When ScRu4Sn6 [I-42m] is calculated with DFT-LDA (remark: doubtful: it includes the strain energy of another functional's geometry), the heat of formation is -0.20 eV atom⁻¹.